Simulation summary

With GGA-PBEsol, we obtain for cubic Ag$_2$AuSn (Fm-3m) a calculated energy band gap of 0.00 eV. With r2SCAN meta-GGA, we obtain for InScO3 (Pm-3m) a ρ$_{calc}$ of 5.303 g/cm^3, a nearest-neighbor distance averaged over all atoms of 2.178 angstrom, a unit-cell edge length a of 4.022 angstrom and an average of the 6 shortest interatomic distances from the Sc site of 2.011 angstrom. Calculations on monoclinic Li$_2$AsPS$_6$ (Cm) (under biaxial strain of +3% in the (100) plane) with GW (G0W0 from PBE) yield a calculated E$_g$^dir of 3.324 eV. With HSE06 hybrid DFT, we obtain for trigonal ordered Ge$_{0.5}$Sn$_{0.5}$S$_{1.5}$Se$_{0.5}$ (P3m1) ((0001) biaxial strain, ε$_∥$ = -4.5%, ε$_⊥$ = 0) (remark: doubtful: the gap is so narrow that the bands may be crossed or inverted) a calculated E$_g$^dir of 1.235 eV.